Computed values

crystal & symmetry & method & result \\
\hline
KO3Os & R-3 & HSE06 & theoretical band gap 2.10 eV \\
IrTeY & F-43m & r²SCAN+rVV10 & volume 22.9 Å³/atom \\